[hybrid DFT (HSE06)] InN, C_In, q = +1, C displaced from the lattice site after relaxation (remark: from a small supercell, whose images affect the defect strongly; rough, as an atom is too loosely held to be harmonic): longitudinal spring constant between carbon and its nearest nitrogen atom among the neighbors of its relaxed and initial positions = 14.4 eV/Å², C–N bond-stretching force constant k (2nd–3rd closest N among the neighbours of C and of its original site) = 11.9 eV/Å², radial force constant for the 4th shortest C–N contact (counting N atoms neighbouring C or its unrelaxed site) = -0.4 eV/Å²